Computed values

compound; symmetry; case; experiment; theory; remark; static dielectric constant
LuO8ScTa2; C2; lattice parameters set to YLuTa2O8 values; -; GGA-PBEsol; -; 32
K2Na2S4Th; C2/m; -; -; r²SCAN; -; 8
AgGeS4Sc; I-4; -; -; GGA-PBEsol; -; 10
Cu2K2S4Th; C2/m; (100) plane strained biaxially by +0.5%; -; r²SCAN; -; 11
SrCu2SiS3Se; P1; -; -; r²SCAN; -; 11
ordered In0.2Al0.8Sb0.2As0.8; Imm2; +1.5% biaxial strain parallel to (001), zero out-of-plane strain; -; GGA-PBEsol; doubtful; 14
Ca2F6Hg; Immm; (001) plane strained biaxially by +2.4%; -; r²SCAN; -; 9
AsO6PSc2; R3m; -; -; r2SCAN+D3(BJ)-ATM; -; 9
K4SSe; R-3m; -; -; r²SCAN; -; 6
LaS4Tl2Y; P2/m; (001) plane strained biaxially by +1.6%; -; GGA-PBEsol; -; 25
ordered Sn0.75Ge0.25O2; P-4m2; (110) plane strained biaxially by -1%; -; r²SCAN; -; 16
GaLiMg2S4; I-42m; -; -; r2SCAN+D4; -; 7
ordered Mg0.25Zn0.75Se0.25Te0.75; R3m; -; -; r²SCAN; -; 9
ordered LiVSe0.5S2.5; P1; -; -; GGA-PBEsol; doubtful: it relaxed to a cell whose proportions differ from the given one's by over 8%; 11
AgAsCaO4; I-4; -; -; GGA-PBEsol; -; 8
zinc-blende GaN; -; -; static permittivity = 9.4 (zincblende, 300 K); r²SCAN; -; 10